When CF2 on fluorinated monoclinic HfO2(001) with F_br at 7.6 nm⁻² (not dissociated, surface concentration 0.95E14 cm-2) is calculated with r2SCAN+rVV10 (remark: not checked against measurements; one of several forms of this termination; the surface is metastable, as it has a lower form; at best metastable, as a reacted form is lower in r2SCAN+rVV10), the E_ads (negative for stable adsorption) is -1.32 eV.